BaCa(CO3)2 (P321), (11-22) surface, ending in O over O, O and Ba3C2O4, from the bulk band edges | HSE06 | VBM depth below vacuum: 6.57 eV
monoclinic Ba2Cu2ThS5(001) surface (C2/m, #12), terminated by a half-occupied layer of S over BaS, from the bulk band edges | r2SCAN | VBM depth below vacuum: 5.74 eV
tetragonal La2Zn2SbAsO2(102) surface (P4mm, #99), terminated by Zn over O and As, from the bulk band edges | r2SCAN | VBM depth below vacuum: 3.86 eV
trigonal AgMgAlF6(0001) surface (P-31c, #163), terminated by a half-occupied layer of Ag over 3 F, from the bulk band edges | r2SCAN | VBM depth below vacuum: 5.68 eV
monoclinic C2H8Cl2CuN4(001) surface (C2/c, #15), terminated by H (out of H3N) over a half-occupied layer of H, a half-occupied layer of C2H4, a half-occupied layer of H, CN, Cl, H2N (out of H3N) and HN, from the bulk band edges | HSE06 | VBM depth below vacuum: 6.47 eV
tetragonal Ag3Ga2AlSe6(103) surface (I-4, #82), terminated by 3 Ag over 3 Se, 3 Ag, 3 Se and GaAl2, from the bulk band edges | r2SCAN | VBM depth below vacuum: 5.60 eV
defect chalcopyrite zinc aluminum telluride(110) surface, terminated by a half-occupied layer of AlTe2 over Te, from the bulk band edges | HSE06 | VBM depth below vacuum: 6.25 eV
trigonal SrRhTeO6(10-11) surface (P312, #149), terminated by 2 O over Rh, from the bulk band edges | HSE06 | VBM depth below vacuum: 7.08 eV
hexagonal strontium nickelate(11-20) surface, terminated by O over SrNiO, from the bulk band edges | r2SCAN+U | VBM depth below vacuum: 6.50 eV
monoclinic PbTi3O7(101) surface (P21/m, #11), terminated by O over Ti, from the bulk band edges | r2SCAN | VBM depth below vacuum: 6.34 eV
Ca2Fe7O11 (C2/m), (110) surface, ending in O over FeO (out of FeO2) and O, from the bulk band edges | HSE06 | VBM depth below vacuum: 4.91 eV
orthorhombic tellurium trioxide(010) surface (Pnna, #52), terminated by a half-occupied layer of O over O and Te, from the bulk band edges | HSE06 | VBM depth below vacuum: 10.55 eV
triclinic ordered CuIn0.5Al0.5Se0.5S1.5(100) surface (P1, #1), terminated by S over In, from the bulk band edges | HSE06 | VBM depth below vacuum: 6.07 eV
hexagonal zinc sulphide(21-30) surface, terminated by ZnS over ZnS, from the bulk band edges | r2SCAN | VBM depth below vacuum: 6.30 eV; vs measured: ZnS (phase not stated): ionisation energy = 7.5 eV (photothreshold)
monoclinic chromium niobate(110) surface (C2/m, #12), terminated by O over O and Cr, from the bulk band edges | HSE06 | VBM depth below vacuum: 7.20 eV
orthorhombic chromium pentafluoride(010) surface (Pbcm, #57), terminated by 2 F over F and Cr, from the bulk band edges | HSE06 | VBM depth below vacuum: 11.00 eV
rhombohedral chromic sulfate(0001) surface (R-3, #148), terminated by Cr over 3 O, from the bulk band edges | r2SCAN+U | VBM depth below vacuum: 8.03 eV
huntite-type samarium ferroborate(01-12) surface, terminated by a half-occupied layer of O over FeB, a half-occupied layer of O and O, from the bulk band edges | r2SCAN+U (remark: 4f levels left out) | VBM depth below vacuum: 6.79 eV
half-Heusler TaCoSn(311) surface, terminated by Sn over Ta, from the bulk band edges | HSE06 | VBM depth below vacuum: 5.10 eV
orthorhombic praseodymium gallate(100) surface (Pnma, #62), terminated by 2 O over Pr, from the bulk band edges | HSE06 (remark: 4f levels left out) | VBM depth below vacuum: 7.59 eV
monoclinic nickel pyrovanadate(010) surface (P21/c, #14), terminated by O (out of Ni2O5) over V, O, Ni2O4 (out of Ni2O5) and O, from the bulk band edges | HSE06 | VBM depth below vacuum: 8.85 eV
rhombohedral Sr14Al8Ge3(01-12) surface (R-3, #148), terminated by Al over Sr, from the bulk band edges | r2SCAN | VBM depth below vacuum: 2.64 eV
triclinic C8H11NO7(1-10) surface (P-1, #2), terminated by HO over O, from the bulk band edges | r2SCAN+rVV10 | VBM depth below vacuum: 5.91 eV
Na3POS3 (Cmc21), (110) surface, ending in NaS over NaS and PO, from the bulk band edges | HSE06 | VBM depth below vacuum: 6.12 eV
columbite-type zinc metavanadate(110) surface, terminated by O over O and V, from the bulk band edges | HSE06 | VBM depth below vacuum: 9.52 eV
orthorhombic Ba2TiS4(100) surface (Pnma, #62), terminated by S (out of BaS) over Ba (out of BaS), Ba, 2 S, S, Ti, Ti, S, 2 S, Ba, BaS, BaS and Ba, from the bulk band edges | r2SCAN+rVV10 | VBM depth below vacuum: 4.93 eV
cubic Sr8N4S(311) surface (F-43m, #216), terminated by a half-occupied layer of Sr over Sr and Sr, from the bulk band edges | HSE06 | VBM depth below vacuum: 2.40 eV
monoclinic La3WO7(010) surface (P21/m, #11), terminated by La2O3 over 2 O, from the bulk band edges | r2SCAN+U | VBM depth below vacuum: 2.28 eV
monoclinic Cu3Ga2(SeO3)6(010) surface (P21/c, #14), terminated by a half-occupied layer of O over Se (out of Se2O), O, O (out of 4 O), 2 Ga (out of CuGa2) and 4 O, from the bulk band edges | r2SCAN | VBM depth below vacuum: 6.97 eV
orthorhombic BiInS3(103) surface (Pnma, #62), terminated by S over 3 S, from the bulk band edges | r2SCAN+rVV10 | VBM depth below vacuum: 6.61 eV
Sr2Cu2CoO2Se2 (I4/mmm), (101) surface, ending in half a plane of Sr over O, from the bulk band edges | r2SCAN | VBM depth below vacuum: 2.57 eV
monoclinic Ge2SiS4(110) surface (P21/c, #14), terminated by GeS over S, from the bulk band edges | HSE06 | VBM depth below vacuum: 6.20 eV